Computed values

## CaYS2 (R-3m, no. 166)
r2SCAN results
resistivity ρ at 300 K: 22.3 μΩ cm

## Sc2RuIr (P4/mmm, no. 123)
r2SCAN results
resistivity ρ at 300 K: 3.9 μΩ cm

## KBaSc2O6 (P4/mmm, no. 123)
PBEsol results
resistivity ρ at 300 K: 53.1 μΩ cm

## Ni2CuGa4 (I4/mmm, no. 139)
r2SCAN results
resistivity ρ at 300 K: 12.5 μΩ cm

## iridium monoboride (P4/nmm, no. 129)
PBEsol results
resistivity ρ at 300 K: 14.8 μΩ cm

## PtAg2Cu (Cmmm, no. 65)
PBEsol results
resistivity ρ at 300 K: 3.5 μΩ cm

## Zr3WSi2 (Fmm2, no. 42)
r2SCAN results
resistivity ρ at 300 K: 35.3 μΩ cm

## Nb6VPt (Pm-3)
r2SCAN results
remark: doubtful
resistivity ρ at 300 K: 98.9 μΩ cm

## Hf2Zr3Zn (P4/mmm, no. 123)
r2SCAN results
resistivity ρ at 300 K: 69.1 μΩ cm

## Ti2WB2 (P4/mbm, no. 127)
PBEsol results
resistivity ρ at 300 K: 11.3 μΩ cm

## Mo3IrRhAl3 (P3m1)
r2SCAN results
resistivity ρ at 300 K: 56.5 μΩ cm

## Ta3Ru (Pm-3n, no. 223)
PBEsol results
resistivity ρ at 300 K: 22.7 μΩ cm